DFT results

formula  symmetry  theory  theoretical band-gap energy [eV]
RbNiO2  I-42d  HSE06  3.20
InMoO4(O2)  No. 14  r²SCAN+rVV10  1.29
YCoHfN3  No. 160  r²SCANh  1.51
Ag4PtSe3  R-3  r²SCAN+rVV10  0.00
FeGeO3(OH)  No. 9  HSE06  3.53
Ag2HgZnF4  I-42m  HSE06  2.53
ZnNbF6  No. 14  r2SCAN  1.33
BaLaCu2O4  No. 51  HSE06  3.03
Be13C5N2  No. 119  HSE06  2.25
(NO2)Zr6(SO4)5F15  No. 1  HSE06  4.03
V2OCl4  No. 2  HSE06+D3  2.49
Pt2TiSiS6  Pm  r²SCAN+rVV10  0.00
KNa13LaTcSi4O20  P1  HSE06  1.87
BaHfSe3  No. 185  r²SCANh  0.98
Zn2AuSbO6  No. 24  r²SCAN+rVV10  1.24
PO2  No. 64  r²SCAN+rVV10  4.71